orthorhombic LuRu2GaC in Cmcm, #63 by HSE12s → density of states within about 0.2 eV of the Fermi level 0.359 states/eV per atom
cubic AgZn5 in F-43m, #216 by RPA@r2SCAN → energy of formation 0.03 eV/atom
tetragonal HfZrN2O in I4mm, #107 by DFT-r2SCAN → volume 17.5 Å³/atom
triclinic Se2S in P1, #1, -2.4% isotropic strain within the (001) plane by N12-SX → computed band gap 2.40 eV
rhombohedral Ca2PtNiO6 in R-3, #148 by PBEsol+DMFT → computed band gap 0.00 eV
hexagonal Al2TeSe in P-6m2, #187 by r2SCAN+D3(BJ) → density 3.863 g/cm³, mean distance to the nearest neighbour 2.543 Å, lattice constant a 3.914 Å, lattice constant c 16.89 Å, mean distance from the Al site to its 4 nearest neighbours 2.560 Å
InAlTe2 in R3m by DFT-r2SCAN → density of states within about 0.2 eV of the Fermi level 0.183 states/eV per atom, mean Fermi velocity 5.708 10⁵ m/s, energy relative to the I4/mcm structure 107.5 meV/atom
orthorhombic Tb3ZrAs4 in Cmmm, #65 by PET-OMat-S (machine-learned potential) → shear modulus (Hill average) 52.98 GPa, Young's modulus (Hill average) 131.7 GPa, Poisson's ratio (Hill average) 0.243, longitudinal speed of sound in a polycrystal 4.526 km/s, transverse speed of sound in a polycrystal 2.638 km/s, elastic Debye temperature 303.5 K
orthorhombic Bi3Sb2Se in Immm, #71 by r2SCAN+SOC → density of states within about 0.2 eV of the Fermi level 0.464 states/eV per atom
ZrNi2Sn in P63/mmc by MS-PBEl (remark: doubtful: it includes the strain energy of another functional's geometry) → energy of formation -0.59 eV/atom
Sc6RuSe2 in P-62m by PET-OMat-S (machine-learned potential) → volume 20.3 Å³/atom
orthorhombic PbCd3SeTe3 in Pmm2, #25, +0.5% isotropic strain within the (001) plane by PET-OMat-S (machine-learned potential) → energy relative to the unstrained cell 0.142 meV/atom, mean in-plane stress, positive in tension 0.115 GPa
tetragonal SnSi4CGe4 in I-4m2, #119 by DFT-PBEsol → computed band gap 0.00 eV
tetragonal Y2SeO6 in I-42m, #121, -1% isotropic strain within the (110) plane by DFT-PBEsol → energy relative to the unstrained cell 2.376 meV/atom, mean in-plane stress, positive in tension -2.691 GPa
orthorhombic SrMg2Li6 in Immm, #71 by DFT-r2SCAN → density of states within about 0.2 eV of the Fermi level 0.569 states/eV per atom
LaZn2GaAl in Imm2, at 4 GPa by DFT-r2SCAN → density of states within about 0.2 eV of the Fermi level 0.273 states/eV per atom